Simulation summary

Q: What does DFT-HSE06 give for a Ga-for-Si substitution next to a H interstitial in 4H-SiC?
A: The E_bind (positive = bound) for Fermi level at the valence band maximum is 0.99 eV, the E_bind (positive = bound) for Fermi level in the middle of the gap is 1.22 eV, the E_bind (positive = bound) for Fermi level at the conduction band minimum is -0.43 eV and the E_bind (positive = bound) for neutral defects is 3.33 eV.